## apatite-type Ba5Os3O15Cl, at T = 300 K
DFT (r2SCAN) results
50% quantile of the κL-weighted phonon frequency distribution for a 100 nm grain size: 32 cm⁻¹
90% quantile of the κL-weighted phonon frequency distribution for a 100 nm grain size: 164 cm⁻¹

## α-NdB3O6, at T = 300 K
DFT (r2SCAN) results
50% quantile of the κL-weighted phonon frequency distribution for a 100 nm grain size: 107 cm⁻¹
90% quantile of the κL-weighted phonon frequency distribution for a 100 nm grain size: 639 cm⁻¹

## Bi2TeO6 (P2_1/c), at T = 300 K
DFT (r2SCAN) results
50% quantile of the κL-weighted phonon frequency distribution for a 100 nm grain size: 42 cm⁻¹
90% quantile of the κL-weighted phonon frequency distribution for a 100 nm grain size: 238 cm⁻¹

## beta-MoB (Cmcm), at 600 K
DFT (r2SCAN) results
50% quantile of the κL-weighted phonon frequency distribution for a 100 nm grain size: 164 cm⁻¹
90% quantile of the κL-weighted phonon frequency distribution for a 100 nm grain size: 214 cm⁻¹

## Rb2PbThSe4 (P2/m), at 300 K
r2SCAN+rVV10 results
50% quantile of the κL-weighted phonon frequency distribution for a 100 nm grain size: 38 cm⁻¹
90% quantile of the κL-weighted phonon frequency distribution for a 100 nm grain size: 104 cm⁻¹

## zircon-type CeSiO4, at T = 600 K
DFT (r2SCAN) results
50% quantile of the κL-weighted phonon frequency distribution for a 100 nm grain size: 90 cm⁻¹
90% quantile of the κL-weighted phonon frequency distribution for a 100 nm grain size: 324 cm⁻¹

## YAg2ScO4 (P-3m1), at T = 300 K
DFT (r2SCAN) results
50% quantile of the κL-weighted phonon frequency distribution for a 100 nm grain size: 113 cm⁻¹
90% quantile of the κL-weighted phonon frequency distribution for a 100 nm grain size: 265 cm⁻¹

## Sr2MnN3 (Cmce), at 300 K
DFT (r2SCAN) results
50% quantile of the κL-weighted phonon frequency distribution for a 100 nm grain size: 71 cm⁻¹
90% quantile of the κL-weighted phonon frequency distribution for a 100 nm grain size: 340 cm⁻¹

## BaWO4-II, at T = 600 K
DFT (r2SCAN) results
50% quantile of the κL-weighted phonon frequency distribution for a 100 nm grain size: 45 cm⁻¹
90% quantile of the κL-weighted phonon frequency distribution for a 100 nm grain size: 392 cm⁻¹

## Ca3Zr2SnN6 (C2/m), at T = 300 K
DFT (r2SCAN) results
50% quantile of the κL-weighted phonon frequency distribution for a 100 nm grain size: 116 cm⁻¹
90% quantile of the κL-weighted phonon frequency distribution for a 100 nm grain size: 298 cm⁻¹

## RhSnSbO6 (P4_2nm), at T = 600 K
DFT (r2SCAN) results
50% quantile of the κL-weighted phonon frequency distribution for a 100 nm grain size: 115 cm⁻¹
90% quantile of the κL-weighted phonon frequency distribution for a 100 nm grain size: 253 cm⁻¹

## In2AlVO6 (R3), at T = 300 K
r2SCAN+U results
50% quantile of the κL-weighted phonon frequency distribution for a 100 nm grain size: 87 cm⁻¹
90% quantile of the κL-weighted phonon frequency distribution for a 100 nm grain size: 240 cm⁻¹